DFT results

## interstitial C at the asymmetric 52.2° grain boundary (3 -4 0)/(2 -11 10) (Σ75) in fcc Rh, site ranked 1 of 141 from the most stable by a learned potential, 0.92 solute atoms per nm²
r2SCAN meta-GGA results
shortest C-Rh distance: 1.99 Å
Bader charge of the C solute: -0.58 e
Voronoi volume of the C solute: 8.9 Å³

## NH₂⁻ formation from gaseous SiF₂(NH₂) by electron-induced ion-pair dissociation, leaving SiF₂⁺
ωB97M-V//ωB97X-D3(BJ) results
remark: not checked against measurements
thermochemical threshold energy at 0 K: 12.50 eV

## gas-phase dissociation PH2Et → PHEt + H
B2GP-PLYP-D3(BJ)//ωB97X-D3(BJ) results
remark: not checked against measurements
bond dissociation energy at 0 K: 3.35 eV

## polar orthorhombic (Pca21) ZrO2 with Y on 6.25% of the cation sites and compensating vacancies on 1.56% of the O sites, stress-free, one quasi-random Zr30Y2O63 cell
r²SCAN+rVV10 results
mean Born effective charge of Y: 3.99 e
mean Born effective charge of Zr: 5.34 e
mean Born effective charge of O: -2.67 e

## organosilicate glass (SiCOH) with two methyl groups to three Si (modelled as Si27C18O45H54), reaction Si-CH3 + HBr → Si-Br + CH4 of one molecule with one Si-CH3 bond, at one 1.84 Å bond picked as typical, with the attacked Si bonded to 3 O and 1 C, and the leaving C to 3 H and 1 Si at angles of 110°, 112° and 112° to the bond, at the transition state
r²SCAN+rVV10 results
remark: the glass is a bond-switching model
imaginary wavenumber with the rest of the glass held still: 223 cm-1
distance from the attacked Si to the leaving C: 2.19 Å
distance from the attacked Si to the molecule's Br: 2.85 Å
distance from the molecule's Br to the transferred H: 2.01 Å
distance from the leaving C to the transferred H: 1.20 Å

## SiO₂(101) surface (α-cristobalite) bearing 4.9 OH/nm² as single silanols, reaction O-H* + Si(nPr)(OMe)3 → O-Si(OMe)3* + C3H8 (first ligand exchange), periodic surface cell, 1.63 nm²
ωB97M-V//r²SCAN+rVV10 with a CCSD(T) cluster correction results
remark: not checked against measurements
adsorption energy before reaction (negative if bound): -1.17 eV
reaction energy (from the separated reactants to the separated products): -2.01 eV
reaction energy (from the separated reactants to the adsorbed products, before desorption): -2.16 eV
desorption energy of the gaseous product: 0.15 eV

## orthorhombic Pca2₁ Hf₀.₅Zr₀.₅O₂, film orientation (111), biaxial strain -3%, alloy model: one Hf₁₆Zr₁₆O₆₄ SQS, domain state: single, tensor axes: 1 = long axis, 3 = P direction from the fluorite reference
DFT (PBEsol) results
remark: not checked against measurements
elastic constant C44: 89 GPa
elastic constant C55: 100 GPa
elastic constant C66: 139 GPa

## Zr₅Pd₉P₇ in Amm2, orthorhombic, r2SCAN-optimized geometry with lattice parameters a < c < b
r²SCAN + Boltzmann transport with a constant mean free path results
remark: this method missed its lab check; a component's sign depends on the scattering that is assumed
ordinary weak-field Hall coefficient at 295 K (negative if electron-like) (field along a): 3.97 ×10⁻¹⁰ m³/C
ordinary weak-field Hall coefficient at 295 K (negative if electron-like) (field along b): -0.784 ×10⁻¹⁰ m³/C
ordinary weak-field Hall coefficient at 295 K (negative if electron-like) (field along c): 39.0 ×10⁻¹⁰ m³/C
ordinary weak-field Hall coefficient at 295 K (negative if electron-like) (averaged over directions): 14.1 ×10⁻¹⁰ m³/C

## adsorbed IrI on Ir(111)
rev-vdW-DF2 results
net Bader charge on the adsorbate: -0.09 e
work function change on adsorption (one adsorbate per 1.03 nm²): -0.26 eV
highest harmonic wavenumber of the adsorbate: 232 cm-1

## gas-phase ion-pair formation e⁻ + MoO2Cl2(NMe3) → MoO2Cl2⁻ + NMe3⁺ + e⁻
ωB97M-V//ωB97X-D3(BJ) results
remark: not checked against measurements
thermochemical threshold energy at 0 K: 5.83 eV

## gaseous Ni(CO)4, name: tetracarbonylnickel
binary-encounter-Bethe (BEB) theory on Hartree-Fock orbitals with an ωB97M-V threshold results
remark: not checked against measurements; its ionization threshold is unsure; Hartree-Fock's electronic state may differ from DFT's
total electron-impact ionization cross section at 10 eV: 0.269 Å²
total electron-impact ionization cross section at 12 eV: 0.612 Å²
total electron-impact ionization cross section at 15 eV: 1.16 Å²
total electron-impact ionization cross section at 20 eV: 2.58 Å²
total electron-impact ionization cross section at 30 eV: 6.53 Å²
total electron-impact ionization cross section at 50 eV: 10.8 Å²

## rutile tin(IV) oxide, substitutional Hf impurity at the Sn site, using elemental reference phases for the atomic chemical potentials
HSE06 hybrid DFT results
remark: a hybrid suits this metal reservoir poorly; not checked against measurements
formation energy with Fermi level in mid gap: -5.57 eV
most stable charge with Fermi level in mid gap: 0.00 e
formation energy with Fermi level at valence band top (charge 0): -5.57 eV

## Ge(100)-(2×1), with one H on each dimer atom, etch step (*Ge)2GeF2 + HF(g) → (*Ge)GeF3 + *GeH (HF breaking the Ge-Ge back bond; once the site has reacted with 1 HF), 1.28 nm² cell
HSE06-D3(BJ)//r²SCAN+rVV10 results
remark: not checked against measurements
adsorption energy before reaction (negative if bound): -0.41 eV
reaction energy (from the separated reactants to the product): 0.06 eV

## fluorinated (-111)-oriented slab of monoclinic HfO₂ with 18.3 × 10¹⁴ fluorine atoms per cm², ligand transfer F* + SiCl4 → Cl* + SiFCl3, which hands Cl to a top Hf atom (originally bonded to 5 F and 3 O), 1.31 nm^2 surface supercell
rev-vdW-DF2//r²SCAN+rVV10 results
remark: r2SCAN+rVV10 missed its lab check on barriers; the starting site has a lower form; the surface is metastable, as it has a lower form
activation barrier (from the adsorbed state): 1.16 eV
transition-state energy (relative to the separated reactants): 0.81 eV
reverse barrier (from the adsorbed products): 0.73 eV

## polar o-phase Hf₀.₅Zr₀.₅O₂ (Pca2_1) doped with Ca on 3.12% of cation sites, with 1.56% of the O sites vacant for charge compensation and a further 1.56% vacant uncompensated, 0 GPa, one Zr₁₆Hf₁₅CaO₆₂ quasirandom supercell, spatially uniform +P to −P switching, tetragonal pathway
DFT (PBEsol) results
remark: the same calculation in r2SCAN+rVV10 missed its lab check; real films switch at far lower fields
intrinsic coercive field from the path's steepest slope (forward): 8.7 MV/cm
intrinsic coercive field from the path's steepest slope (backward): 9.3 MV/cm

## gaseous Zr(mmp)2(OtBu)2, from the crystal with space group P212121, 4 formula units per primitive cell, an ordered model of a disordered crystal
rev-vdW-DF2 results
dipole moment: 2.26 D
mean Zr-O bond length: 2.142 Å